We ran DFT (r2SCAN) on an O atom (neighbours Zn at 1.99 Å (which has 4 O), In at 2.14 Å (6 O), In at 2.21 Å (5 O), In at 2.44 Å (6 O); 2.55 Å from the defect) at an O vacancy holding one H (charge -1; as H on metal; the missing O was bonded to 1 In and 2 Zn; nearest metals Zn at 1.6 Å, Zn at 1.8 Å, In at 1.8 Å, In at 2.8 Å and Zn at 2.8 Å) in non-crystalline In–Ga–Zn oxide with [In]:[Ga]:[Zn] = 1:1:4 (remark: not checked against measurements; a learned potential made the glass; metals trap two of the electrons, and in HSE06 such forms are almost never as stable as charge +1; without the cell's charged background, about 0.2 eV higher per unit of positive charge; with the core hole its sign may differ) and found that its initial-state O 1s binding-energy shift (relative to its element's mean in the defect-free film) is -0.38 eV and its initial-state O 1s binding-energy shift (relative to the same atom without the defect) is -0.47 eV. When gaseous PCl2(OtBu) (name: (tert-butoxy)dichlorophosphine) is calculated with G0W0@ωB97X-D3(BJ)//ωB97X-D3(BJ), the binding energy of occupied level 1 (counted from the highest, with levels of like energy grouped) is 9.9 eV, the binding energy of occupied level 2 (counted from the highest, with levels of like energy grouped) is 11.1 eV, the binding energy of occupied level 3 (counted from the highest, with levels of like energy grouped) is 11.4 eV, the binding energy of occupied level 4 (counted from the highest, with levels of like energy grouped) is 11.6 eV, the binding energy of occupied level 5 (counted from the highest, with levels of like energy grouped) is 12.1 eV and the binding energy of occupied level 6 (counted from the highest, with levels of like energy grouped) is 12.6 eV. When a Zn atom (bonded to 4 O at 1.91 to 2.06 Å) (the higher in coupling of 2 such) in non-crystalline In–Ga–Zn oxide with [In]:[Ga]:[Zn] = 1:1:2 (defect-free, melt-quenched sample 7) is calculated with r²SCAN with semicore states (remark: such values missed their lab check; a learned potential made the glass), the quadrupole coupling C_Q of ⁶⁷Zn is 32.3 MHz. We ran DD-PBE0 on HSE06 geometries on Sc on Hf's site next to a vacancy of O in HfZrO4 (Pc) (polar orthorhombic phase, Hf and Zr in alternate (001) planes, charge 0, spin 1/2, on the O site with 2 Hf and 1 Zr at a mean 2.11 Å, about C1 symmetry, nucleus: O with 2 Hf at 2.02 to 2.20 Å and 1 Zr at 2.15 Å, 4.06 Å from the atom with the most spin) and found that its isotropic ¹⁷O hyperfine coupling a is -7.76 MHz, its axial ¹⁷O hyperfine coupling b (A∥ = a + 2b) is -2.03 MHz, its quadrupole coupling eQVzz/h of ¹⁷O is 1.64 MHz and its net spin on the atom (in its Voronoi cell) is 0.038 electrons. We ran ωB97M-V//r²SCAN+rVV10 on the ligand transfer F* + TaCl5 → Cl* + TaFCl4, which hands Cl to a top Al atom (originally bonded to 3 O and 3 F) on fluorinated α-Al<sub>2</sub>O<sub>3</sub> (0001) surface with an F coverage of 15.3 nm⁻² (surface unit cell of 1.37 nm²) (remark: not checked against measurements) and found that its adsorption energy before reaction (negative if bound) is -0.41 eV and its reaction energy (from the separated reactants to the separated products, in the surface's lowest form found) is 0.75 eV. When the reaction BH2* → BH* + H* (decomposition of an adsorbed fragment; the group's H moves to a surface C atom that is bonded to its site) at the two atoms of one dimer (C-BH2 and bare C) on diamond(001)-2×1, otherwise covered with H (surface cell area 1.01 nm²) is calculated with HSE06-D3(BJ)//r²SCAN+rVV10 (remark: not checked against measurements; other bonds change too; the surface rearranged as it relaxed), the reaction energy is 0.22 eV. When Ti substituting for Ga at the As core of a 30° Shockley partial in GaAs (gallium arsenide) (F-43m, #216) (Burgers vector 1/6⟨112⟩, line along ⟨110⟩, glide plane (111), core structure: glide set, with its core atoms paired along the line, one defect per 16.0 Å of line) is calculated with HSE06 on r²SCAN geometries (remark: the same calculation in r2SCAN missed its lab check in Si; includes the potential of a charged line, which depends on the cell), the binding energy to the dislocation (positive if they attract, Fermi level 0.12 eV above the valence band) is 0.26 eV and the binding energy to the dislocation (positive if they attract, Fermi level 0.93 eV above the valence band) is 0.95 eV. We ran TASK on N on O's site with added H near the interface of amorphous SiO2 on amorphous InGaZnO4 (6.5 Å into the amorphous InGaZnO4 from interface 1) (remark: one site in one model; a metastable level in HSE06; the passivant doesn't stay bonded at the defect; includes a wider rearrangement of the stack; an unsure charge correction; the same calculation in HSE06 missed its lab check) and found that its transition level above valence band of amorphous InGaZnO4 (+2/+1) is 1.08 eV. We ran LDA on r²SCAN+rVV10 geometries on a ferroelectric o-phase (Pca21) ZrO<sub>2</sub> (001) layer between two grounded W (110) contacts (8 cation planes thick, bcc W strained to fit the film, abrupt single-domain model, polarization counted from cubic fluorite, with 1/2 O added for each outermost cation at its top interface, polarized away from the top interface) (remark: the same calculation in HSE06 missed its lab check) and found that its electron barrier (interface that the polarization points away from) is 1.21 eV, its electron barrier (interface that the polarization points toward) is 1.58 eV, its hole barrier (interface that the polarization points away from) is 2.59 eV and its hole barrier (interface that the polarization points toward) is 2.23 eV. When a lithium dopant on a gallium site complexed with a phosphorus dopant on a nitrogen site in GaN (gallium nitride) (charge -2, C3v symmetry, local vibrational mode: the 6th highest of 7, 2-fold degenerate, in a phonon gap) is calculated with DFT (r2SCAN) (remark: its lab check passed, but had no case like this), the harmonic wavenumber is 410 cm-1 and the harmonic wavenumber (⁶Li in place of ⁷Li at the defect's Li) is 416 cm-1. We ran DFT (r2SCAN) on Ru on C's site in Si2CN4 (Aea2) (remark: this charge state isn't settled) and found that its distance from the Ru atom to its nearest neighbour, N (charge 0) is 1.73 Å, its displacement of the Ru atom from the lattice site (charge 0) is 1.15 Å, its distance from the Ru atom to its nearest neighbour, N (charge -2) is 1.73 Å and its displacement of the Ru atom from the lattice site (charge -2) is 1.16 Å. We ran ωB97M-V//r²SCAN+rVV10 on the reaction O-Zr(NEtMe)3* + H2O → O-Zr(NEtMe)2(OH)* + HNEtMe (co-reactant's ligand exchange; following O-H* + Zr(NEtMe)4 → O-Zr(NEtMe)3* + HNEtMe; the grafted Zr is bonded to one O and one OH of the surface) on amorphous Ta2O5 with 4.7 OH per nm² (1.27 nm² cell) (remark: r2SCAN+rVV10 missed its lab check on barriers; a barrierless path may exist; a higher saddle may lie on the way; a lower path may exist; one patch of a glass that a learned potential made; other bonds change too; the path ends above the lowest product, and the step's own rise may be far lower; the saddle covers only a later part of the step) and found that its overall barrier (largest rise from any state to a later one, desorption included) is 1.06 eV. When an O atom (bonded to 1 In, 1 Ga and 1 Zn; 3.07 Å from the defect) at interstitial H (charge +1; as a hydroxyl; nearest metals Zn at 2.5 Å, Zn at 2.5 Å, In at 2.6 Å, In at 2.7 Å and In at 2.8 Å) in non-crystalline In–Ga–Zn oxide with [In]:[Ga]:[Zn] = 1:3:2 is calculated with HSE06 on r²SCAN geometries (remark: such values missed their lab check; a learned potential made the glass), the quadrupole coupling C_Q of ¹⁷O is 4.15 MHz. When Sc-doped tetragonal (P42/nmc) Hf<sub>0.25</sub>Zr<sub>0.75</sub>O<sub>2</sub> with Sc on 12.5% of cation sites and compensating vacancies on 3.12% of O sites (no applied stress, one SQS realization with cell contents Zr<sub>21</sub>Hf<sub>7</sub>Sc<sub>4</sub>O<sub>62</sub>) is calculated with DFT (LDA) (remark: not checked against measurements), the shortest edge of the pseudocubic cell is 5.015 Å, the middle edge of the pseudocubic cell is 5.018 Å and the longest edge of the pseudocubic cell is 5.058 Å. When an O atom (of a hydroxyl; neighbours Ga at 1.83 Å (which has 4 O), Ga at 2.03 Å (6 O); H at 0.978 Å; 0.98 Å from the defect) at interstitial H (charge -1; as a hydroxyl; nearest metals Ga at 2.3 Å, Ga at 2.5 Å, Ga at 2.7 Å, Ga at 2.8 Å and Ga at 3.0 Å) in Ga<sub>2</sub>O<sub>3</sub> (amorphous) is calculated with DFT (r2SCAN) (remark: not checked against measurements; a learned potential made the glass; metals trap two of the electrons; includes a lasting rearrangement of the glass; without the cell's charged background, about 0.2 eV higher per unit of positive charge; with the core hole its sign may differ), the initial-state O 1s binding-energy shift (relative to its element's mean in the defect-free film) is 0.35 eV and the initial-state O 1s binding-energy shift (relative to the same atom without the defect) is 0.34 eV. When gallium substituting for aluminum near the interface of amorphous Al<sub>2</sub>O<sub>3</sub> on amorphous InGa<sub>3</sub>Zn<sub>2</sub>O<sub>8</sub> (1.8 Å from interface 1 in a-Al<sub>2</sub>O<sub>3</sub>, coordinated by 4 O) is calculated with HISS (remark: one site in one model; shallow levels aren't counted), the stable charge across the gap of amorphous InGa3Zn2O8 is 0.00 e. When a shorted capacitor of polar (Pca21) Hf0.5Zr0.5O2 (111) between Pt(111) electrodes (6 cation planes thick, ordered alloy, fcc Pt strained to fit the film, abrupt single-domain model, polarization counted from cubic fluorite, with 1 O removed for each outermost cation at its top interface, polarized away from the top interface, at the interface that the polarization points away from) is calculated with r²SCAN+rVV10 (remark: not checked against measurements), the areal density of contacts from the film's Hf to the electrode's Pt is 15.5 per nm², the shortest length of contacts from the film's Hf to the electrode's Pt is 2.55 Å, the mean length of contacts from the film's Hf to the electrode's Pt is 2.87 Å, the areal density of contacts from the film's Zr to the electrode's Pt is 17.7 per nm², the shortest length of contacts from the film's Zr to the electrode's Pt is 2.63 Å and the mean length of contacts from the film's Zr to the electrode's Pt is 3.07 Å. We ran r²SCAN with HSE06 band edges on interstitial Ar in WO3 (P21/c) (remark: a lower state may be missing; the carriers may be the host's own; a further charge may be stable) and found that its only stable charge is 0.00 e. When hydrolysis of Si(OSiH<sub>3</sub>)<sub>3</sub>–OH (a cluster mimicking SiO<sub>2</sub>) at the Si–O bond promoted by H<sub>2</sub>SO<sub>4</sub>(aq) (microsolvated by 3 additional H2O, c(preassociated etchant) = 1 mol/L, associative path) is calculated with ωB97M-V/SMD//B3LYP-D4 (remark: this method missed its lab check), the electronic energy of the reactant complex relative to the separated reactants is -42.4 kJ/mol, the electronic energy of the first transition state relative to the separated reactants (Si-O forms and H transfer) is 10.0 kJ/mol, the electronic energy of the intermediate relative to the separated reactants (adduct) is -1.6 kJ/mol, the electronic energy of the second transition state relative to the separated reactants (Si-O breaks and H transfer) is 7.5 kJ/mol and the electronic energy of the product complex relative to the separated reactants is -42.2 kJ/mol. When Ni<sub>3</sub>Si (trinickel silicide) (Pm-3m, #221) (ordered fcc (L1_2), tensile axis ∥ [100], σ<sub>ij</sub> = 0 except for the axial component) is calculated with DFT (r2SCAN) (remark: run without spin, though a magnetic state lies lower at the highest stress; past the first instability in r2SCAN), the transverse strain (along [010], at 5% tensile strain) is -1.5 %, the transverse strain (along [010], at 7.5% tensile strain) is -2.0 %, the transverse strain (along [010], at 10% tensile strain) is -2.5 %, the transverse strain (along [010], at 12.5% tensile strain) is -2.9 %, the transverse strain (along [010], at 15% tensile strain) is -3.3 % and the transverse strain (along [010], at 17.5% tensile strain) is -3.7 %. We ran DFT (r2SCAN) on an In atom (bonded to 5 O and 1 H; to 5 O without the defect; 1.93 Å from the defect) at interstitial H (charge -1; as H on metal; nearest metals In at 1.8 Å, In at 1.9 Å, Ga at 2.9 Å, Ga at 3.0 Å and Ga at 3.1 Å) in amorphous In-Ga-Zn oxide (In:Ga:Zn = 3:2:1) (remark: not checked against measurements; a learned potential made the glass; usually not the lowest form at this charge; includes a lasting rearrangement of the glass; without the cell's charged background, about 0.2 eV higher per unit of positive charge; with the core hole its sign may differ) and found that its initial-state In 1s binding-energy shift (relative to its element's mean in the defect-free film) is 0.23 eV and its initial-state In 1s binding-energy shift (relative to the same atom without the defect) is -0.18 eV. We ran hybrid DFT (HSE06) on substitutional selenium complexed with the fluorine interstitial in Si (silicon) (most favourable atomic arrangement for each defect charge) and found that its transition level above valence band (+1/0) is 1.08 eV, its pressure coefficient of the transition level's height above the valence band (+1/0) is -12 meV/GPa and its pressure coefficient of the transition level's depth below the conduction band (+1/0) is -6 meV/GPa. When an O atom (bonded to 2 In and 1 Ga; 3.21 Å from the defect) at an O vacancy (charge 0; the missing O was bonded to 2 In and 1 Ga; nearest metals Zn at 1.5 Å, Ga at 1.8 Å, In at 2.2 Å, In at 2.4 Å and In at 3.7 Å) in amorphous In-Ga-Zn oxide (In:Ga:Zn = 1:2:1) is calculated with HSE06 on r²SCAN geometries (remark: such values missed their lab check; a learned potential made the glass), the quadrupole coupling C_Q of ¹⁷O is 6.37 MHz. When the band of the symmetric N-H stretch of weakly hydrogen-bonded NH2 bonded to Si (one mode per cell) at the reacting site after the step N-H* + RuCp2 → N-Ru(C5H5)* + CpH on β-Si<sub>3</sub>N<sub>4</sub>(0001) with 6.0 NH<sub>2</sub>/nm² and 6.0 NH/nm² (1.5 nm² supercell) is calculated with HSE06-D3(BJ) (remark: such values missed their lab check in r2SCAN+rVV10; the product may have lower forms), the harmonic wavenumber is 3527 cm-1. When oxygen diffusing along a symmetric Σ3 (111)[1-10] tilt grain boundary in BCC molybdenum is calculated with DFT (r2SCAN) (remark: this method missed its lab check), the activation energy including any defect formation (along [1-10]) is 1.64 eV and the activation energy including any defect formation (along [11-2]) is 1.65 eV. We ran B2GP-PLYP-D3(BJ)//ωB97X-D3(BJ) on the gas-phase dissociative electron attachment e⁻ + BMe2(NiPr2) → BMe(NiPr2) + CH3⁻ (remark: not checked against measurements) and found that its thermochemical threshold energy at 0 K is 4.17 eV. When an In atom (with a share of the trapped electrons; neighbours O at 2.15, 2.20, 2.21 and 2.29 Å; nearest metal In at 2.78 Å; 3.07 Å from the defect) at interstitial H (charge -1; as a hydroxyl; nearest metals In at 2.5 Å, In at 2.6 Å, In at 2.7 Å, In at 2.9 Å and In at 3.0 Å) in In<sub>2</sub>O<sub>3</sub> (amorphous) is calculated with DFT (r2SCAN) (remark: such values missed their lab check, which had only other elements; a learned potential made the glass; it may ionize in a larger cell; metals trap two of the electrons, and in HSE06 such forms are almost never as stable as charge +1), the quadrupole coupling C_Q of ¹¹⁵In is -132 MHz and the field-gradient asymmetry η is 0.33. When the band of the antisymmetric In-C stretch of CH3 bonded to In (mixed with the bend of OH bonded to In and Si; one mode per cell) at the reacting site after the step O-SiMe3* + InMe3 → O-InMe2* + SiMe4 (earlier: SiMe3(NMe2) binds at O-H and loses NMe2 as HNMe2) on α-cristobalite SiO<sub>2</sub>(101) slab bearing 4.9 single silanols (≡Si-OH) per square nanometer of surface (1.6 nm² supercell) is calculated with r²SCAN+rVV10 (remark: the product may have lower forms; less sure, as it couples to atoms that were held), the share of the named motion in the band is 63 %. When the aqueous cleavage of the In-O bond of In(OH)2(H2O)-OGa(OH)2(H2O) (a cluster model of an oxide of In, Ga, Zn or Sn, such as IGZO or ITO) by oxalic acid (1 M etchant, 3 more waters treated explicitly, bond from the metal to the incoming group forms first) is calculated with ωB97M-V/C-PCM//B3LYP-D4 (remark: this method missed its lab check; includes the metal's uptake of water; the metal may hold too few waters; forms with a further bridge, which can be much lower, were left out), the Gibbs energy of the reactant complex relative to the separated reactants (25 °C) is -71.6 kJ/mol, the Gibbs energy of the first transition state relative to the separated reactants (In-O forms and H transfer, 25 °C) is 11.7 kJ/mol, the Gibbs energy of the first intermediate relative to the separated reactants (with the bond whole and a new group other than water on the metal, 25 °C) is -91.3 kJ/mol, the Gibbs energy of the second transition state relative to the separated reactants (In-O forms, 25 °C) is -56.4 kJ/mol and the Gibbs energy of the third transition state relative to the separated reactants (In-O breaks, 25 °C) is -68.0 kJ/mol. We ran DFT (r2SCAN) on cleavage along the (001) plane of Ni<sub>2</sub>Si (dinickel silicide) (Pnma, #62) (Co<sub>2</sub>Si structure, setting with c > a > b, interlayer spacing 0.63 Å at the cut, Ni termination on both surfaces) and found that its density of broken bonds is 76.8 per nm² and its longitudinal elastic stiffness along the plane's normal is 372 GPa. We ran HISS + one-dimensional multiphonon theory with HSE06 coupling on a copper dopant on a titanium site in rutile titanium dioxide (net spin moment: 2 μB for charge -1, 1 μB for charge -2) (remark: depends on the cell's size; the host also self-traps holes; other routes probably dominate; such values missed their lab check badly, and real capture can be far faster) and found that its direct multiphonon capture cross-section at 300 K (hole capture at charge -2) is 6.4e-18 cm². We ran hybrid DFT (HSE06) on Si on C's site next to interstitial O in 4H-SiC (P63mc) (on the quasi-cubic site of C, net spin 1 μB at charge +1 and 0 μB at charge 0) (remark: one charge is never the lowest (negative U); such values missed their lab check) and found that its emission width at 0 K (electron capture at charge +1) is 0.45 eV.